* BaN6(010) surface (No. 11), slab thickness = 10.8 Å: MS1 calculated band gap 4.3 eV
* Zn15CdS10Te6 (P3m1), far pair: r²SCANh (remark: doubtful: it includes the strain energy of another functional's geometry) energy of the pair relative to the two isolated defects -0.046 eV
* ScPtIn2 (No. 63), silver on the indium site, 1 of 16 replaced: PBEsol DOS within ~0.4 eV of E_F 0.400 states/eV per atom
* K2MnI3Cl3 (Fmm2): r²SCAN+rVV10 (remark: doubtful: it includes the strain energy of another functional's geometry) alloy formation enthalpy from the Fm-3m parent compounds K2MnCl6 and K2MnI6 22.09 meV/atom